O vacancy near the amorphous HfO<sub>2</sub>/amorphous InGaZn<sub>4</sub>O<sub>7</sub> interface, a-HfO<sub>2</sub> side, 3.7 Å from interface 1, site with 3 Hf nearest neighbors, Fermi level at the valence band maximum of a-InGaZn<sub>4</sub>O<sub>7</sub>, O<sub>2</sub> molecule reference by r2SCAN (remark: one site in one model; the defect moves or rebonds away from this site; not converged with the cell's size; a lower structure may be missing; not checked against measurements) -> formation energy (charge +2) -1.24 eV
CH<sub>2</sub>CH<sub>2</sub>CHCHCH ring adsorbed on the Si-terminated (011) face of RhSi in the MnP structure (cell setting b < a < c) by r2SCAN+rVV10//rev-vdW-DF2 (remark: the same calculation in rev-vdW-DF2 missed its lab check) -> formation energy (against CH4(g) and H2(g)) 4.45 eV
Al(N(CH<sub>3</sub>)<sub>2</sub>)(C<sub>2</sub>H<sub>5</sub>)(ads) on Al<sub>3</sub>Ti(110) with outermost Al layer by RPBE//rev-vdW-DF2 (remark: the same calculation in rev-vdW-DF2 missed its lab check) -> formation energy (against Al(s), CH4(g), NH3(g) and H2(g)) 2.86 eV
Cl on O's site in amorphous In-Zn oxide (In:Zn = 1:2), at an O site originally bonded to Zn at 2.02 Å, In at 2.09 Å, In at 2.13 Å, Zn at 2.22 Å, Fermi level at the conduction band minimum, against ½Cl2 and ½O2 by HSE06 (remark: a learned potential made the glass; not checked against measurements; one site in one model; may include the glass's own relaxation) -> formation energy (charge +1) 1.60 eV